According to optPBE-vdW, CrHfTaC$_3$ (Imm2) has an electronic density of states near the Fermi level (within about 0.4 eV) of 0.436 states/eV per atom, a spin polarization near E$_F$ of 38.33 % and a largest local spin magnetic moment μ$_{spin}$ of 1.976 μB.
According to r²SCAN+SOC, Sc$_3$TiNiPt (P4/mmm) (1 + 1 superlattice) has an electronic density of states near the Fermi level (within about 0.4 eV) of 0.875 states/eV per atom, a largest local spin magnetic moment μ$_{spin}$ of 0.200 μB and a largest single-atom μ$_{orb}$ (magnitude) of 0.002 μB.
At the GGA-PBEsol level, ordered Hf$_{0.5}$Zr$_{0.5}$In$_3$ (I4mm) (1 + 1 superlattice) shows an electronic density of states near the Fermi level (within about 0.4 eV) of 0.307 states/eV per atom.
According to WC, MnCo$_2$Al (Fm$\bar{3}$m) has an electronic density of states near the Fermi level (within about 0.4 eV) of 0.705 states/eV per atom, a spin polarization near E$_F$ of 68.61 %, a largest local spin magnetic moment μ$_{spin}$ of 2.524 μB, a magneto-crystalline anisotropy energy per atom (positive values indicate an easy axis) of 0.000 meV atom⁻¹, a volumetric magnetocrystalline anisotropy K$_{mc}$ (positive for easy axis, negative for easy plane) of 0.000 MJ/m³ and an orbital moment m$_{orb}$ of the most strongly magnetic element of 0.025 μB.